First-principles data

Q: What does optB88-vdW on rev-vdW-DF2 geometries give for an ordered monolayer of the phosphonic acid C6H7O3P (R-PO(OH)2 → RPO3H* + ½ H2, R = phenyl) on bare (110)-oriented tantalum surface (molecular coverage 3.72 nm⁻², 2 per periodic cell) (remark: not checked against measurements)?
A: The monolayer formation energy per molecule from the uncoated substrate and the vapor (negative values favorable) is -3.58 eV.

Q: What does r2SCAN+rVV10 on rev-vdW-DF2 geometries give for an ordered monolayer of the thiol C4H10S (R-SH → RS* + ½ H2, R = butyl) on bare (110)-oriented molybdenum surface (molecular coverage 3.58 nm⁻², 1 per periodic cell) (remark: not checked against measurements)?
A: The monolayer formation energy per molecule from the uncoated substrate and the vapor (negative values favorable) is -2.95 eV and the work function Φ of the uncoated substrate is 4.76 eV.

Q: What does rev-vdW-DF2 give for an ordered monolayer of the silanetriol C6H8O3Si (O-H* + R-Si(OH)3 → O-Si(OH)2R* + H2O, R = phenyl) on surface-hydroxylated alpha-Al₂O₃(0001) with bridged OH groups at an areal density of 15.3 nm⁻² (molecular coverage 3.41 nm⁻², 2 per periodic cell) (remark: not checked against measurements; the silanes aren't cross-linked)?
A: The monolayer formation energy per molecule from the uncoated substrate and the vapor (negative values favorable) is -0.48 eV and the energy change per unit area on reaction of the gas with the uncoated surface (negative if energy is released) is -1.6 eV/nm².

Q: What does r2SCAN+rVV10 on rev-vdW-DF2 geometries give for an ordered monolayer of the phosphonic acid C12H11O3P (R-PO(OH)2 → RPO3H* + H*, R = biphenyl-4-yl, H* on a surface anion) on bare m-HfO₂(1̄11) surface (molecular coverage 2.29 nm⁻², 1 per periodic cell) (remark: not checked against measurements)?
A: The monolayer formation energy per molecule from the uncoated substrate and the vapor (negative values favorable) is -4.27 eV.